Computed values

We ran r²SCAN+rVV10 on the ligand transfer F* + AlCl(CH3)2 → CH3* + AlFCl(CH3), which hands CH3 to a top In atom (originally bonded to 3 O and 3 F; already with 2 CH3 in place of as many F; already 2.7 Å from its original site) on fluorinated (111) surface of cubic bixbyite In2O3, 3.4 F atoms/nm² (in-plane supercell area: 1.78 nm2) (remark: other bonds change too) and found that its length of the new C-In bond in the product is 2.13 Å.